Simulation summary

r2SCAN meta-GGA run on underdense amorphous InGaZnO4 of density 4.75 g/cm³, O atom (bonded to 1 In, 1 Ga and 2 Zn; 3.39 Å from the defect) at interstitial H (charge -1; as a hydroxyl; nearest metals Ga at 2.6 Å, In at 2.9 Å, In at 3.0 Å, Ga at 3.8 Å and Zn at 3.8 Å) (remark: such values missed their lab check; a learned potential made the glass; metals trap two of the electrons, and in HSE06 such forms are almost never as stable as charge +1) finished: ¹⁷O quadrupolar coupling constant C_Q = 1.50 MHz, quadrupolar asymmetry parameter ηQ = 0.21